Computed values

Silver on the copper site in Pt₃CuAl₄ [R3] (1 in 4) was studied in PBEsol (remark: doubtful), where its density of electronic states g(E) within roughly 0.4 eV on either side of the Fermi level equals 0.220 states/eV per atom.

the ScY₂AlO₆(112̄0) surface [P6̄m2] (7.1 Å film) was studied in r2SCAN+D3(BJ), where its ionization potential equals 5.31 eV.

the Ga₃PAs₂(100) surface [Imm2] (8.0 Å film) was studied in revPBE, where its ionization potential equals 4.96 eV.

Within r2SCAN, the TaNbC₂(112̄0) surface [P6̄m2] (7.3 Å film) is found to have a surface energy of 2.48 J/m².

Within r2SCAN, Mn substituting for Cr in TiCrN2 [P4/mmm] (1 in 8) is found to have a density of electronic states g(E) within roughly 0.4 eV on either side of the Fermi level of 0.303 states/eV per atom, a spin polarization around the Fermi energy of -18.22 %, a total spin moment per cell of 22.16 μB and a maximum site-projected spin moment of 3.923 μB.

CsScMoWO₈ [P3m1] was studied in MACE-MPA-0 (machine-learned potential), where its polycrystalline shear wave velocity equals 2.084 km/s and its Debye temperature ΘD from the average sound velocity equals 245.8 K.

Within PBEsol, zinc on the gallium site (next to 2 As and 2 P) in Ga₄P₃As [Amm2] (1 in 16) is found to have a ΔE_sub of 0.80 eV.

Within PET-MAD-S 1.6 (machine-learned potential), the rutile MgF₂(100) surface [P4₂/mnm] (11.6 Å film) is found to have a surface energy of 0.88 J/m².